First-principles data

NpOs2 (space group Fd-3m), (100) surface, ending in half a plane of Os over Np; DFT (r2SCAN); Os surface-atom displacement along the outward normal, referenced to the slab center: -0.52 Å
Zr5AlSb3 (space group P63/mcm), (0001) surface, ending in half a plane of Zr2Al over Zr3Sb3; DFT (r2SCAN); Zr surface-atom displacement along the outward normal, referenced to the slab center: -0.20 Å; Al surface-atom displacement along the outward normal, referenced to the slab center: 0.33 Å
HfS2(101) surface (space group P2_1/m), top layer S, then S and Hf; DFT (r2SCAN); S surface-atom displacement along the outward normal, referenced to the slab center: -0.01 Å
GeSiS3(110) surface (space group P2_1/c), top layer Ge, then 2 S; r²SCAN+rVV10; Ge surface-atom displacement along the outward normal, referenced to the slab center: 0.07 Å